First-principles data

At the TASK level, MgCu₂SnTe₄ [I4̄] shows a reciprocal of the direction-averaged inverse hole effective mass of 0.221 m0.